Simulation summary

Cd2AlIn3S8 in R-3m / BEEF-vdW / computed electronic band gap: 1.6 eV